1. gas-phase reaction Rh(Me-amd)(C2H4)2 + NH3 → Rh(NH2)(C2H4)2 + HMe-amd, Me-amd: N,N'-dimethylacetamidinato: PBE0-D3(BJ) (remark: not checked against measurements; the saddle lies below the separated products; the barrier from the reactants' complex may be much higher) HTS − ΣH(separated reactants) at 298 K, one step -8.6 kJ/mol, entropy of activation at 298 K and 1 bar (elementary step, from separated reactants) -183 J/(mol K)
2. a-In–Ga–Zn–O with cation ratio In:Ga:Zn = 1:3:2, O atom (bonded to 2 In and 1 Zn; 2.71 Å from the defect) at an O vacancy (charge 0; the missing O was bonded to 3 In and 1 Ga; nearest metals Ga at 1.7 Å, In at 2.2 Å, In at 2.5 Å, In at 2.6 Å and Zn at 3.1 Å): LAK on r2SCAN geometries (remark: such values missed their lab check; a learned potential made the glass) C_Q(¹⁷O) 4.94 MHz
3. aqueous cleavage of the Sn-O bond of Sn(OH)3-OSn(OH)2CH3 (a cluster model of a tin-oxo resist) by water, +3 explicit H2O, pure H2O, hydrolysis: r2SCAN-D4/SMD//B3LYP-D4 (remark: this method missed its lab check; the change with temperature is unreliable; the metal has fewer neighbors than in many solids, so may react far more easily than its film; the metal may hold too few waters; ωB97M-V's barriers on metals are below measured ones; forms with a further bridge, which can be much lower, were left out) lg(k/s⁻¹) per bond from Eyring theory in pure H2O at 80 °C 6.8, lg(k/s⁻¹) per bond from Eyring theory in pure H2O at 160 °C 7.9
4. the gas-phase reaction [Y(OH)3]2 → 2 Y(OH)3: a collision-limit estimate on ωB97M-V//PBE0-D3(BJ) (remark: not checked against measurements) log10(k∞,max/s⁻¹) at 200 °C -10.9, log10(k∞,max/s⁻¹) at 300 °C -5.8, log10(k∞,max/s⁻¹) at 400 °C -2.2
5. sinoite (disilicon dinitride oxide), defect pair of O-site F and O-site F, charge 0, atom: F with 2 Si at 1.76 to 1.81 Å, part of the defect: r2SCAN ΔSCF (remark: such values missed their lab check, which had only other elements) F 1s core-level shift with respect to F_O in the +1 charge state -0.76 eV, F 1s initial-state CLS vs. F_O (q = +1) -0.73 eV, final-state component of the F 1s CLS (vs. F_O with q = +1) -0.03 eV
6. dried amorphous SiO2, with strained, exposed Si and 1.4 free OH per nm², surface Si atom (bonded to 4 O, and to N of the adsorbate; 1.0 Å below the adsorbate-free surface's top heavy atom) beside intact adsorbed HfCp(NMe2)3, coverage 0.69 per nm²: HSE06 ΔSCF on r2SCAN+rVV10 geometries (remark: its lab check passed, but had no case like this; one small patch, and a learned potential made the glass; the surface is metastable, as it has a lower form; partly dissociated, with a bond stretched by over 18%) EB(Si 2p3/2) (adsorbate-free surface E_vac = 0, calibrated to one experimental line) 108.46 eV, Si 2p3/2 BE shift from the substrate signal -0.39 eV
7. gallium-doped tetragonal Hf0.5Zr0.5O2 (space group P42/nmc) with Ga on 12.5% of its cation sites and compensating vacancies on 3.12% of its O sites, in-plane lattice fixed to the polar phase's (111) plane at +2% biaxial strain, most stable orientation of this phase, one Hf14Zr14Ga4O62 special quasirandom structure: r2SCAN+rVV10 (remark: the tetragonal cell is distorted, and is tetragonal only on average) average transverse effective charge Z*T of Ga 3.32 e, average transverse effective charge Z*T of Hf 5.14 e, average transverse effective charge Z*T of Zr 5.28 e, average transverse effective charge Z*T of O -2.57 e
8. aqueous oxidation of the Si-Si bond of Si(OSiH3)(SiH3)2-SiH3 (a cluster model of silicon under its native oxide) by peracetic acid, 3 additional explicit water molecules, 1 M etchant, stepwise oxidation: LC-ωPBE-D3(BJ)/SMD//B3LYP-D4 (remark: this method missed its lab check; the change with temperature is unreliable) log10 of the pseudo-first-order Eyring rate constant per bond in s⁻¹ at 80 °C and 1 mol/L etchant -5.7